DFT results

When intermetallic Mg₂Au₃AgHg₃ (Cm) is calculated with WC, the calculated band gap is 0.00 eV.
When the (112̄0) face of cadmium mercury zinc telluride (CdHg₃ZnTe₅) (R3m) (9.1 Å thick film) is calculated with r²SCAN+D3(BJ), the calculated band gap is 1.26 eV.
We ran hybrid DFT (HSE06) on the (100) face of Ga₂Al₃As₃Sb₂ (Imm2) (8.3 Å thick film) and found that its calculated band gap is 1.28 eV.
We ran hybrid DFT (HSE06) on SrCa2Mg2Ga2 (R-3m) and found that its calculated band gap is 0.00 eV.
When a (100) film of WRh2Cu (about 8 Å thick ({110} on the underlying tetragonal axes), with Ag for the outermost Cu) is calculated with hybrid DFT (HSE06), the calculated band gap is 0.00 eV.
When cesium rubidium palladium selenide (CsRbPdSe₂) (Imm2) is calculated with DFT (LDA), the calculated band gap is 0.75 eV.
We ran r²SCAN+D3(BJ)+SOC on the (001) face of intermetallic Mg₅Pt₂ (C2/c) (7.5 Å thick film) and found that its calculated band gap is 0.00 eV.
When a (10-10) film of yttrium gallium arsenide (Y₆GaAs₂) (approximately 14 Å thick, indexed in the ordered unit cell, with Sc on the outermost Y sites) is calculated with hybrid DFT (HSE06), the calculated band gap is 0.00 eV.
We ran hybrid DFT (HSE06) on the (100) face of CdHg₄SSe₄ (I4̄m2) (4.3 Å thick film) and found that its calculated band gap is 2.02 eV.
We ran HLE16 on ordered MgS₀.₇₅Te₀.₂₅ (P4̄m2) and found that its calculated band gap is 3.12 eV.
We ran HSE12 on the (112̄0) face of barium hafnium phosphide (BaHfP₂) (R3̄m) (7.8 Å thick film) and found that its calculated band gap is 1.06 eV.
We ran DFT (r2SCAN) on intermetallic Hf₅Mn₄Ru (P4/mmm) and found that its calculated band gap is 0.00 eV.
When CaAl4 (I4/mmm) is calculated with DFT (r2SCAN), the calculated band gap is 0.00 eV.
We ran DFT (PBEsol) on the (100) face of intermetallic AgCu₄Al₂ (I4/mmm) (7.5 Å thick film) and found that its calculated band gap is 0.00 eV.
We ran WC on Al₂In₂PAsSb₂ (Amm2) and found that its calculated band gap is 0.25 eV.
We ran HSE12 on a (110) film of intermetallic Sc₃RuAg₂ (approximately 9 Å thick, indexed in the ordered unit cell, with Cd on the outermost Ag sites) and found that its calculated band gap is 0.00 eV.
When TaMo3W2Al2 (I4mm) is calculated with DFT (r2SCAN), the calculated band gap is 0.00 eV.
We ran HSE12s on a sheet of hafnium tantalum titanium selenide (HfTaTi₂Se₈) (Cm) (1-layer) and found that its calculated band gap is 0.00 eV.
When the (001) surface of Ti2Rh (Cmcm) (10.9 Å film) is calculated with TASK, the calculated band gap is 0.00 eV. Measurements on bulk Ti2Rh (phase not stated) find a band gap of 0 eV (a metal, no gap).
We ran LAK on SnO (Pmn21) and found that its calculated band gap is 1.79 eV. When SnO (P4/nmm) is measured, the band gap is 0.7 eV (indirect, approximate).
When a (110) film of intermetallic Hf₅RuRh₄ (roughly 9 Å in thickness, outermost Rh sites occupied by Co) is calculated with HISS, the calculated band gap is 0.00 eV.
We ran HISS on the (010) surface of Mg5Rh6Bi (Cmmm) (6.6 Å film) and found that its calculated band gap is 0.00 eV.
We ran HISS on yttrium silver sulfide (YAgS₂) (P3m1) and found that its calculated band gap is 3.65 eV.
We ran DFT (PBEsol) on the (11-20) surface of AlBiS2 (R-3m) (10.5 Å film) and found that its calculated band gap is 0.19 eV.
When the (100) face of rubidium chloride (RbCl₂) (I4/mmm) (9.0 Å thick film) is calculated with HISS, the calculated band gap is 4.20 eV.
We ran hybrid DFT (HSE06) on the (110) face of L21 NbCo₂Ga (6.2 Å thick film) and found that its calculated band gap is 0.00 eV.
When the (010) face of Cu₂CdGeSSe₃ (Cm) (8.0 Å thick film) is calculated with DFT (r2SCAN), the calculated band gap is 1.33 eV.
When the (112̄0) face of zinc indium oxide (Zn₂In₂O₅) (R3m) (3.4 Å thick film) is calculated with HSEsol+SOC, the calculated band gap is 2.50 eV. In experiments on Zn2In2O5 (phase not stated), the band gap is 2.9 eV (3.6e+20 carriers per cm³).
We ran optPBE-vdW on a (100) film of intermetallic NiAgZn₄ (~13 Å slab cut parallel to {001} of the tetragonal parent structure, with Cd occupying the outermost Zn sites) and found that its calculated band gap is 0.00 eV.
When LaCO₃F (P6̄2m) is calculated with hybrid DFT (HSE06), the calculated band gap is 6.85 eV.
When the (100) surface of BaGa (I4/mmm) (7.3 Å film) is calculated with DFT (LDA), the calculated band gap is 0.00 eV.
We ran HISS on the (001) face of Sr₂SiO₄ (distrontium silicate) (Fddd) (6.4 Å thick film) and found that its calculated band gap is 5.55 eV.